Computed values

According to PET-MAD-S 1.6 (machine-learned potential), Ag2ClBr (space group Fd-3m) has a total-energy difference E − E(ordered R3̄m) of 0.030 meV atom⁻¹.
At the DFT (PBEsol) level, ordered Sc₀.₅Ga₀.₅N (space group #74) shows a total-energy difference E − E(ordered R3̄m) of 27.55 meV atom⁻¹.
At the PET-OMAD-S (machine-learned potential) level, Zr₂CN (space group #227) shows a total-energy difference E − E(ordered R3̄m) of 0.038 meV atom⁻¹.
At the DFT-LDA level, MgAl (space group #123) (remark: doubtful: it includes the strain energy of another functional's geometry) shows a total-energy difference E − E(ordered R3̄m) of -33.19 meV atom⁻¹.
At the MACE-MPA-0+D3(BJ) (machine-learned potential) level, KBiS2 (space group R-3m) (P2/m order with 50% unlike pairs) shows a total-energy difference E − E(ordered R3̄m) of 0.001 meV atom⁻¹.